Simulation summary

G₀W₀@r2SCAN run on Zn₃TcZr₄ [P4/mmm, tetragonal] finished: lifetime of electrons at 2 eV by G0W0 = 6.9 fs, inelastic mean free path of electrons at 2 eV by G0W0 = 2.0 nm, inelastic mean free path of electrons at 5 eV by G0W0 = 0.5 nm, lifetime of holes at 2 eV by G0W0 = 5.2 fs, inelastic mean free path of holes at 2 eV by G0W0 = 1.3 nm
G₀W₀@r2SCAN run on CdPtY₄ [F4̄3m, cubic] finished: lifetime of electrons at 2 eV by G0W0 = 3.64 fs, inelastic mean free path of electrons at 2 eV by G0W0 = 0.4 nm, inelastic mean free path of electrons at 5 eV by G0W0 = 0.1 nm, lifetime of holes at 2 eV by G0W0 = 1.9 fs, inelastic mean free path of holes at 2 eV by G0W0 = 0.5 nm